First-principles data

Q: What does r2SCAN+rVV10 give for the ligand transfer F* + AlCl2(CH3) → Cl* + AlFCl(CH3), which hands Cl to a top Zr atom (originally bonded to 6 F) on (100) crystal plane of beta-phase ZrF4, as a surface (1.54 nm² cell)?
A: The Cl-Zr separation at the saddle point (bond formed in the reaction) is 2.43 Å, the Al-F separation at the saddle point (bond formed in the reaction) is 1.80 Å, the Al-Cl separation at the saddle point (bond broken in the reaction) is 2.86 Å, the F-Zr separation at the saddle point (bond broken in the reaction) is 2.15 Å and the lower bound on ν‡, the imaginary frequency at the saddle point is 56 cm-1.